r2SCAN+rVV10 run on C6H8O3 (P21/c) finished: number of 2p electrons per carbon atom in filled states = 2.6, mean energy of the filled carbon 2p states measured from the valence band edge = -4.48 eV, number of 1s electrons per hydrogen atom in filled states = 0.6, mean energy of the filled hydrogen 1s states measured from the valence band edge = -4.74 eV, number of 2p electrons per oxygen atom in filled states = 4.6, mean energy of the filled oxygen 2p states measured from the valence band edge = -3.56 eV
r2SCAN+rVV10 run on rhombohedral Ba2PdGa (R3m) finished: interband contribution to ε2 at 0.5 eV = 43, interband contribution to ε2 at 0.75 eV = 23, interband contribution to ε2 at 1 eV = 23, interband contribution to ε2 at 1.25 eV = 29, interband contribution to ε2 at 1.5 eV = 20, interband contribution to ε2 at 2 eV = 8.6
r²SCAN run on orthorhombic Y2RuRhZn (Imm2) finished: modulus of rigidity (G) = 34.6 GPa, elastic modulus (E) = 94.0 GPa, Poisson ratio (ν) = 0.36, calculated density = 7.53 g cm⁻³, modulus of hydrostatic compression = 111 GPa, universal anisotropy index (5G_V/GR + KV/KR − 6) = 0.81
r²SCAN run on tetragonal Zr2IrGa8 (P4/mmm) (remark: metallic, and in good metals electrons carry most of the heat) finished: Pugh's ratio B/G = 2.40, longitudinal speed of sound = 4.65 km s⁻¹, shear wave velocity = 2.40 km s⁻¹, average sound velocity = 2.69 km s⁻¹, Debye temperature TD = 311 K, glass limit of κ_lat = 0.79 W/m-K
r²SCAN run on cubic NbMn4Pt (F-43m) finished: number of 4d electrons per niobium atom in filled states = 4.4, occupied Nb 4d band center relative to the Fermi level = -2.40 eV, number of 3d electrons per manganese atom in filled states = 5.8, occupied Mn 3d band center relative to the Fermi level = -2.55 eV, number of 5d electrons per platinum atom in filled states = 8.9, occupied Pt 5d band center relative to the Fermi level = -3.77 eV
r²SCAN run on klockmannite copper monoselenide (P63/mmc) finished: resistivity–mean free path product along the worst axis = 111 ×10⁻¹⁶ Ω m²
r²SCAN run on rhombohedral K2Zn3RuF12 (R-3m) finished: c-axis hole mass mh,c = 34 mₑ
r²SCAN run on tetragonal TaZn2Al (P4/mmm) finished: bulk modulus K = 145 GPa